Computed values

When CsKPdSi2 in P-6m2 is calculated with MACE-MPA-0 (machine-learned potential) (remark: without LO-TO splitting), the highest optical phonon frequency at Γ is 594 cm⁻¹.
When ZrFe5 in F-43m is calculated with GGA-PBEsol, the formation energy is -0.14 eV/atom.
When Sr2OsO6 in P-3 is calculated with r²SCAN+D3(BJ), the ε(0) is 24.8.
We ran OFR2 on Ta4Cu3 in P6/mmm and found that its DOS within ~0.4 eV of EF is 0.808 states/eV per atom.